Computed values

crystal; system; method; remark; initial-state zinc 1s core-electron binding energy minus its mean value in the film without defects [eV]; initial-state Zn 1s core-level binding energy shift relative to the same atom in the defect-free structure [eV]
low-density amorphous structure of InGaZnO4 at 5.53 grams per cubic centimetre; "Zn atom (bonded to 3 O and 1 H; to 3 O without the defect; 1.72 Å from the defect) at interstitial H (charge -1; as H on metal; nearest metals Zn at 1.7 Å, Zn at 1.7 Å, Ga at 3.3 Å, Zn at 3.5 Å and In at 3.7 Å)"; r2SCAN; "not checked against measurements; a learned potential made the glass; usually not the lowest form at this charge; without the cell's charged background, about 0.2 eV higher per unit of positive charge; with the core hole its sign may differ"; -0.25; -0.33